Calculated properties

Formula & Case & Functional & Remark & net unpaired spin inside the atomic Voronoi polyhedron [electrons] \\
\hline
ferroelectric orthorhombic HfO2 & zirconium–scandium complex (Zr_Hf–Sc_Hf), charge 0, spin 1/2, about C1 symmetry, nucleus: Sc with 7 O at 2.11 to 2.30 Å, part of the defect, 2.16 Å from the atom with the most spin & PBEsol on HSE06 geometries & the electron may be partly the host's own & -0.010 \\